At the DFT-r2SCAN level, tetragonal ordered K0.5Li0.5Sn2Cl5 (space group I422) shows an enthalpy of formation of -1.3 eV atom⁻¹.

At the AM05 level, rhombohedral sodium hexafluorotantalate (space group R-3m) (remark: doubtful: it includes the strain energy of another functional's geometry) shows an enthalpy of formation of -3.1 eV atom⁻¹.

According to MS0, tetragonal ZrPt2Cu (space group I4/mmm) has an enthalpy of formation of -0.9 eV atom⁻¹.

According to DFT-r2SCAN, monoclinic Hg3Zn2CdS3Se3 (space group Cm) has an enthalpy of formation of -0.5 eV atom⁻¹.

According to DFT-PBEsol, Ti5C4 (space group I4/m) has an enthalpy of formation of -0.9 eV atom⁻¹.

According to DFT (LDA), monoclinic C13H10N4Se5 (space group C2) (remark: doubtful: it includes the strain energy of another functional's geometry) has an enthalpy of formation of 0.1 eV atom⁻¹.

At the DFT-r2SCAN level, T′-phase lanthanum cuprate shows an enthalpy of formation of -2.9 eV atom⁻¹.

According to DFT-PBEsol, tetragonal EuRu2SiP (space group I4mm) has an enthalpy of formation of -1.0 eV atom⁻¹.

At the DFT-HSE06 level, MoNbAs3 (space group C2/m) (remark: doubtful: it includes the strain energy of another functional's geometry) shows an enthalpy of formation of -0.4 eV atom⁻¹.

According to DFT (LDA), fluorite-type lead dioxide (remark: doubtful: it includes the strain energy of another functional's geometry) has an enthalpy of formation of -1.1 eV atom⁻¹. Measurements on PbO2 (tetragonal, P42/mnm) find a formation enthalpy of -277 kJ/mol.

According to DFT-PBEsol, MgMnCl4 (space group P2/m) (remark: doubtful: it includes the strain energy of another functional's geometry) has an enthalpy of formation of -1.5 eV atom⁻¹.

According to DFT-r2SCAN, orthorhombic SrP6 (space group Fddd) has an enthalpy of formation of -0.2 eV atom⁻¹.

According to DFT (LDA), orthorhombic Ir3AgCu4 (space group Pmm2) (remark: doubtful: it includes the strain energy of another functional's geometry) has an enthalpy of formation of 0.2 eV atom⁻¹.

According to LAK, Ge2SnS3Se3 (space group P3m1) (remark: doubtful: it includes the strain energy of another functional's geometry) has an enthalpy of formation of -0.2 eV atom⁻¹.

At the DFT (LDA) level, SrBa2As2 (space group P-3m1) shows an enthalpy of formation of -1.1 eV atom⁻¹.

At the DFT-r2SCAN level, wolframite-type gallium tantalate (space group P2/c) shows an enthalpy of formation of -2.7 eV atom⁻¹.